monoclinic ordered WGe0.5Si1.5 (P21/m, No. 11), (100)-oriented surface, 9.1 Å slab; r²SCAN; work function 4.54 eV
orthorhombic CoNi (Pnma, No. 62), (001)-oriented surface, 9.9 Å slab; r²SCAN; calculated band gap 0.00 eV
In2Ga2N3As (R3m), (11-20) surface, 3.5 Å film; PET-OMat-S (machine-learned potential); surface energy 0.54 J/m2
monoclinic Zr2PtGe (P21/m, No. 11); r2SCAN+SOC; volume 19.4 Å³/atom
ScGeSe (P4/nmm), neutral Ge vacancy, 24-atom cell, from the pure elements; r²SCAN (remark: doubtful); defect formation energy 0.68 eV
monoclinic rubidium ozonide (P21/c, No. 14), (001)-oriented surface, 11.2 Å slab; GGA-PBEsol; ionization energy 4.05 eV
trigonal InGa7Te4S4 (P3m1, No. 156), As(Te) (site 2 of 4), 1/12 substitution; r2SCAN+D3(BJ); substitution energy 0.90 eV
Mg6AuBi2 (P-62m), neutral Mg vacancy (10-fold site), 27-atom cell, from the pure elements; HSE (remark: doubtful: it includes the strain energy of another functional's geometry); defect formation energy 1.49 eV